crystal & symmetry & system & functional & result \\
\hline
zinc-blende GaAs & #216 & oxygen interstitial & DD-RSH-CAM & closest oxygen–arsenic distance, charge state 0 1.74 Å; closest oxygen–gallium distance, charge state -2 2.04 Å \\
monoclinic As$_{2}$Se$_{3}$ & #14 & oxygen atom occupying a selenium lattice site, on the 4e site with 2 As neighbours at a mean 2.41 Å & r²SCAN+rVV10 & closest oxygen–arsenic distance, charge state 0 1.80 Å; O displacement from the ideal lattice site, charge state 0 0.64 Å; closest oxygen–arsenic distance, charge state -2 1.77 Å; O displacement from the ideal lattice site, charge state -2 0.68 Å \\